crystal & space group & system & theory & result \\
\hline
monoclinic MnBGe & P2$_{1}$/m & keeping the MnBSi lattice & r²SCAN+rVV10 & mean density of states in a window of roughly ±0.2 eV centred on E$_{F}$ 0.170 states/eV per atom \\
monoclinic Ti$_{2}$ZrHfS$_{4}$Se$_{4}$ & C2/m & - & HSE06+D3(BJ) & V/N 20.8 Å3/atom \\
rhombohedral GaVO$_{3}$ & R3c & keeping the AlGaO$_{3}$ lattice & v2-sregTM & calculated electronic band gap 0.18 eV \\
InGa6As6Sb & R3m & - & PET-OMat-S (machine-learned potential) & V/N 25.5 Å3/atom \\